Calculated properties

With r²SCAN+rVV10//rev-vdW-DF2, we obtain for the reaction of adsorbed TiCl$_4$ with adsorbed H to give adsorbed TiCl$_3$ and adsorbed HCl on Al-terminated γ-TiAl(110) (remark: the same calculation in rev-vdW-DF2 missed its lab check; the energy of spin polarization is rev-vdW-DF2's; the slab's lower magnetic state isn't used) an energy barrier measured from the isolated adsorbed reactants of 2.45 eV.
Calculations on the reaction TiCl2* + H* → TiCl* + HCl* on Si/Ti-terminated C54-TiSi2(131) (axes a < b < c) with optB88-vdW//rev-vdW-DF2 (remark: the same calculation in rev-vdW-DF2 missed its lab check; freeing the products takes more than this barrier; the saddle is mainly another motion than the bond's breaking; a reactant or product has no intact minimum) yield an energy barrier measured from the isolated adsorbed reactants of 3.00 eV.
With RPBE//rev-vdW-DF2, we obtain for the reaction Si2H6* + F* → SiH3SiH2* + HF* on Mo(110) precovered with 7.1 F per nm² (1.12 nm² cell) (remark: the layer rearranges into a higher form than its reference, and a lower one may exist; an adsorbate has partly split; an adsorbed state may be short-lived; it may split as it lands) an energy barrier measured from the isolated adsorbed reactants of 1.57 eV.
Calculations on Al(CH$_3$)$_2$Cl* + CoCl$_2$* -> Al(CH$_3$)$_2$Cl$_2$* + CoCl* on Al/Co-terminated CoAl (110) with optB88-vdW//rev-vdW-DF2 (remark: the same calculation in rev-vdW-DF2 missed its lab check; close to its periodic image, so may depend on the cell's size; only an estimate, as no saddle converged) yield an energy barrier measured from the isolated adsorbed reactants of 0.21 eV.
Calculations on the reaction H2* + F* → HF* + H* on Ru(0001) precovered with 5.9 I per nm² (slab cell with a surface area of 1.02 nm²) with RPBE//rev-vdW-DF2 (remark: the barrier may be too high, as the path starts above the reactants' lowest state) yield an energy barrier measured from the isolated adsorbed reactants of 0.91 eV, a reverse activation energy relative to the separately adsorbed products of 0.79 eV and an E$_{TS}$(covered) − E$_{TS}$(clean), both relative to the gas phase of 0.63 eV.
With RPBE//rev-vdW-DF2, we obtain for the surface reaction TiCl$_4$(ads) + AlI$_2$(ads) → AlClI$_2$(ads) + TiCl$_3$(ads) on Al-terminated Al$_3$Ti(110) (remark: the saddle has no imaginary mode on a rigid slab; the program warned about an electronic state) an energy barrier measured from the isolated adsorbed reactants of 0.55 eV.
With r²SCAN+rVV10//rev-vdW-DF2, we obtain for the reaction Ti(N(CH3)2)2Cp(NH)* + H* → Ti(N(CH3)2)Cp(NH)* + HN(CH3)2* on N/Ti-terminated TiN(100) (remark: the same calculation in rev-vdW-DF2 missed its lab check) an energy barrier measured from the isolated adsorbed reactants of 1.18 eV.
With rev-vdW-DF2, we obtain for the surface reaction CHCCCH$_2$CHC* + O* ⟶ CHCCCHCHC* + OH* on the Rh(211) slab (remark: this method missed its lab check) an energy barrier measured from the isolated adsorbed reactants of 1.17 eV.
Calculations on RuHF₄* + H* → RuF₄* + H₂* on Al-terminated RuAl(100) with optB88-vdW//rev-vdW-DF2 (remark: the same calculation in rev-vdW-DF2 missed its lab check) yield an energy barrier measured from the isolated adsorbed reactants of 1.91 eV.
Calculations on the reaction NH3* + I* → NH2* + HI* on Si-terminated hexagonal MoSi2(10-11) with optB88-vdW//rev-vdW-DF2 (remark: the same calculation in rev-vdW-DF2 missed its lab check; the surface itself rearranges) yield an energy barrier measured from the isolated adsorbed reactants of 1.49 eV.
With r²SCAN+rVV10//rev-vdW-DF2, we obtain for the surface reaction NH$_3$* + Cl* ⟶ NH$_2$* + HCl* on the Cu(111) slab (remark: the same calculation in rev-vdW-DF2 missed its lab check; the top lies below the separated reactants or products) an energy barrier measured from the isolated adsorbed reactants of 1.83 eV.
With rev-vdW-DF2, we obtain for NH$_3$* + Cl* -> NH$_2$* + HCl* on Co/Si-terminated CoSi (100) (remark: this method missed its lab check) an energy barrier measured from the isolated adsorbed reactants of 1.14 eV.
With rev-vdW-DF2, we obtain for the reaction Ir(acac)3* + O* → Ir(acac)2* + CH3C(O)2CHC(CH3)O* on Ir(111) precovered with 5.0 O per nm² (1.61 nm² cell, acac: acetylacetonate) (remark: this method missed its lab check on clean surfaces' barriers; the barrier may be too low, as DFT didn't follow the whole path; the path may rise further; only an estimate, as no saddle converged) an energy barrier measured from the isolated adsorbed reactants of 2.66 eV.
With RPBE//rev-vdW-DF2, we obtain for the elementary step TaI₅* + AlCl₃* → AlCl₃I* + TaI₄* on Al-terminated Al₃Ta(110) (remark: close to its periodic image, so may depend on the cell's size; further bonds break past the saddle) an energy barrier measured from the isolated adsorbed reactants of 0.95 eV.
Calculations on the β-Mo$_2$N(001) surface reaction MoCl$_4$(ad) + H(ad) → MoCl$_3$(ad) + HCl(ad) (Mo/N termination) with r²SCAN+rVV10//rev-vdW-DF2 (remark: the same calculation in rev-vdW-DF2 missed its lab check; may include the slab's own magnetism; only an estimate, as no saddle converged) yield an energy barrier measured from the isolated adsorbed reactants of 2.77 eV.
With RPBE//rev-vdW-DF2, we obtain for the reaction H2* + I* → HI* + H* on Si-terminated TiSi(210) (axes b < c < a) an energy barrier measured from the isolated adsorbed reactants of 1.36 eV.
With optB88-vdW//rev-vdW-DF2, we obtain for H$_2$O* + I* → HI* + OH* on Al-terminated θ-CuAl$_2$(001) (remark: the same calculation in rev-vdW-DF2 missed its lab check) an energy barrier measured from the isolated adsorbed reactants of 0.67 eV.
Calculations on the surface reaction CHCHCHCHCCHC* + O* ⟶ CCHCHCHCCHC* + OH* on the Ni(111) slab with optB88-vdW//rev-vdW-DF2 (remark: the same calculation in rev-vdW-DF2 missed its lab check) yield an energy barrier measured from the isolated adsorbed reactants of 1.23 eV.
With optB88-vdW//rev-vdW-DF2, we obtain for the NbI* + H* → Nb* + HI* step on the Si-terminated (10$\bar{1}$2) facet of NbSi$_2$ (remark: the same calculation in rev-vdW-DF2 missed its lab check) an energy barrier measured from the isolated adsorbed reactants of 2.51 eV.
Calculations on the Mo(OH)* + H* → Mo* + H$_2$O* step on the Si-terminated (110) facet of Mo$_5$Si$_3$ with r²SCAN+rVV10//rev-vdW-DF2 (remark: the same calculation in rev-vdW-DF2 missed its lab check; probably too high; only an estimate, as no saddle converged) yield an energy barrier measured from the isolated adsorbed reactants of 2.02 eV.
With RPBE//rev-vdW-DF2, we obtain for the reaction CH2C* + O* → CHC* + OH* on Pt(111) an energy barrier measured from the isolated adsorbed reactants of 1.48 eV.
With optB88-vdW//rev-vdW-DF2, we obtain for the reaction ScCp2Cl* + Al* → ScCp2* + AlCl* on Al/Sc-terminated Al3Sc(111) (remark: the same calculation in rev-vdW-DF2 missed its lab check) an energy barrier measured from the isolated adsorbed reactants of 0.47 eV.